With transition-state theory on optB88-vdW//r2SCAN+rVV10, we obtain for the reaction [C5H7O2]* + Mo(NtBu)2(NMe2)2 → NMe2* + [C5H7O2]Mo(NtBu)2(NMe2)* (Mo(NtBu)2(NMe2)2 = bis(tert-butylimido)bis(dimethylamido)molybdenum) at a full inhibitor layer of acetylacetone (enol) (bound by Hacac + OH* → C5H7O2* + H2O; 3.6 per nm²), less one molecule per cell, on amorphous Al2O3 with 7.2 OH per nm² (1.11 nm² cell, gas at 10 Pa) (remark: not checked against measurements; a lower path may exist; crowded by its periodic images; one patch of a glass that a learned potential made; the product can fall back, so it assumes a further step that takes 1 s; the slab has a lower form; with estimated vibrations) a log10 of the net rate per site in s⁻¹ at 150 °C, for this reaction in the absence of competing ones of -24.6, a log10 of the net rate per site in s⁻¹ at 250 °C, for this reaction in the absence of competing ones of -22.9 and a log10 of the net rate per site in s⁻¹ at 350 °C, for this reaction in the absence of competing ones of -22.5.
Calculations on a single gas-phase pair of neutral Pd and Te atoms (lowest electronic state found, relative to the separate atoms) with scalar-relativistic MP2 (remark: not checked against measurements) yield an E_int at R = 1 Å of 268.9 eV, an E_int at R = 1.1 Å of 172.7 eV, an E_int at R = 1.2 Å of 110.0 eV, an E_int at R = 1.3 Å of 69.54 eV, an E_int at R = 1.4 Å of 43.01 eV and an E_int at R = 1.5 Å of 26.05 eV.
Calculations on the aqueous-phase reaction [Co(H₂O)₆]²⁺ + C₂H₈N₂ → [Co(C₂H₈N₂)(H₂O)₄]²⁺ + 2 H₂O (ligand, in any protonation state: ethylenediamine) with LC-ωPBE-D3(BJ)/SMD//B3LYP-D4 with no outer waters (remark: the same calculation in ωB97M-V/SMD missed its lab check; the method's mean absolute error on like measurements is 8.8 log units) yield a common logarithm of the equilibrium binding constant at 25 °C of 14.5.
Calculations on outward diffusion of F at the Mo(110) surface (the most weakly bound atom of an adsorbed layer of 5.3 F atoms/nm² (3 per cell), with the others left on the surface, from its most stable site 2.15 to 4.3 Å deep to that on the surface) with BEEF-vdW on rescaled rev-vdW-DF2 geometries (remark: not checked against measurements; the saddle leads to a state with another adatom moved) yield an overall activation barrier Ea (not ZPE-corrected) of 0.65 eV.
With rev-vdW-DF2, we obtain for SiH₂Cl₂* → SiHCl₂* + H* on Co/Si-terminated CoSi(100) (remark: it probably has a faster way to split) a Si-H separation at the saddle point for the dissociating bond of 2.65 Å, a magnitude of the TS imaginary frequency with the slab atoms held fixed of 380 1/cm, a Bader charge on the adsorbate in the transition state (net) of -0.40 e and a ΔZPE‡ (forward) of -0.07 eV.
With ωB97X-D3(BJ), we obtain for gaseous VO(OiPr) (name: isopropoxooxovanadium) a ZPE correction of 2.756 eV.
Calculations on gaseous ZrMeF (name: fluoro(methyl)zirconium) with ωB97M-V//ωB97X-D3(BJ) yield a contribution of zirconium 5s atomic orbitals to the molecular orbital holding the excess electron in the relaxed anion of 65 %, a contribution of zirconium 4d atomic orbitals to the molecular orbital holding the excess electron in the relaxed anion of 22 %, a proportion of the added electron's orbital lying outside the occupied shells of the free atoms at the optimized anion geometry of 11 % and a r.m.s. radius of the attached electron's orbital in the geometry-optimised anion of 2.6 Å.
With r2SCAN+rVV10, we obtain for a single Ru adatom on the Cu_0.75Si_0.25 top layer of Cu(100) (remark: not checked against measurements; the adatom is metastable, as it's lower once it enters or rearranges the surface; functionals disagree on its spin; the added element's arrangement is assumed) a lowest hopping diffusion barrier of 1.505 eV and an activation energy for adatom exchange with a surface atom of 0.181 eV.
With rev-vdW-DF2//r2SCAN+rVV10, we obtain for the etch step (*N)2(*NH)SiH + HF(g) + H2O(g) → (*N)2SiHF···*NH2 + H2O(g) (HF adding across the Si-N back bond (to *NH), with H2O as the proton's relay) on (0001)-oriented β-Si₃N₄ covered by NH₂ and NH species at respective areal densities of 6.0 and 6.0 per nm² (1.50 nm² cell) (remark: not checked against measurements) a combined adsorption energy E_ads of both molecules in the pre-reaction complex (negative if favourable) of -1.07 eV, an energy of the separated products relative to the separated reactants of -0.03 eV, an energy of the adsorbed products relative to the separated reactants of -0.64 eV and a desorption energy E_des of the volatile product of 0.60 eV.
With r2SCAN+rVV10, we obtain for an m-ZrO₂ (111) slab in vacuum (P21/c, 2 cation layers) (bare) (remark: not checked against measurements; the k-mesh can miss a band edge) an ionization energy averaged over both surfaces of 7.09 eV, a χ (mean of both faces) of 2.70 eV and a calculated energy gap (counting any surface states) of 4.39 eV.
With optB88-vdW//rev-vdW-DF2, we obtain for SiFCH₃(ads) → SiCH₃(ads) + F(ads) on Si-terminated tetragonal MoSi₂(112) (remark: the same calculation in rev-vdW-DF2 missed its lab check) an Ea from the adsorbed reactant of 0.71 eV.
Calculations on the gas-phase ligand exchange TiCl4 + AlH3 → TiHCl3 + AlH2Cl with collision-limit rate theory on r2SCAN-D4//ωB97X-D3(BJ) (remark: not checked against measurements; no saddle was found, and the real rate may be far lower) yield an upper bound on log10 k_HPL at 100 °C (k in cm³/molecule/s) of -10.6, an upper bound on log10 k_HPL at 200 °C (k in cm³/molecule/s) of -10.1, an upper bound on log10 k_HPL at 300 °C (k in cm³/molecule/s) of -9.7 and an upper bound on log10 k_HPL at 400 °C (k in cm³/molecule/s) of -9.5.